Crystal & Symmetry & Case & Method & Remark & Surface energy [J/m²] \\
\hline
cubic Ag$_3$Ge$_5$P$_6$ (110) & I$\bar{4}$3m & - & r²SCAN+rVV10 & - & 1.16 \\
rhombohedral ZnMo$_3$O$_7$ (3$\bar{2}$$\bar{1}$2) & R3 & - & r²SCAN & may be polar & 1.39 \\
trigonal Tl$_2$W$_3$Te$_7$I$_6$ (2$\bar{1}$$\bar{1}$1) & P31m & - & r²SCAN+rVV10 & may be polar & 0.17 \\
Mo5Ru & P-3m1 & (10-13) surface & r²SCAN+rVV10 & - & 3.25 \\
rhombohedral PbCdF$_6$ (11$\bar{2}$6) & R$\bar{3}$ & - & r²SCAN & - & 0.52 \\
hexagonal WSeS (10$\bar{1}$8) & P$\bar{6}$m2 & - & r²SCAN+rVV10 & may be polar & 1.54 \\
trigonal Ti$_6$ON (10$\bar{1}$1) & P$\bar{3}$1c & - & r²SCAN & - & 2.43 \\
rhombohedral LiGa$_6$Si (01$\bar{1}$5) & R$\bar{3}$m & - & r²SCAN+rVV10 & - & 1.09 \\
TiNbO4 & I-4m2 & (103) surface & r²SCAN & - & 1.00 \\
monoclinic SrCa$_6$Pd$_3$O$_{12}$ (22$\bar{1}$) & C2 & - & r²SCAN & may be polar & 1.28 \\
orthorhombic Ti$_2$NbC$_2$N (001) & Immm & - & r²SCAN & - & 1.68 \\
trigonal Te$_3$S (11$\bar{2}$0) & P3$_1$21 & - & r²SCAN+rVV10 & - & 0.26 \\
orthorhombic perovskite CaVO$_3$ (100) & - & - & r²SCAN & - & 1.06 \\
cubic Dy$_{12}$Pb$_4$B$_3$C (110) & Im$\bar{3}$m & - & r²SCAN & - & 1.30 \\
monoclinic Rb$_2$CuZnSiAs$_3$ (010) & Pm & - & r²SCAN+rVV10 & - & 0.35 \\
orthorhombic Mg$_2$SnGeN$_4$ (010) & Pmn2$_1$ & - & r²SCAN & - & 1.36 \\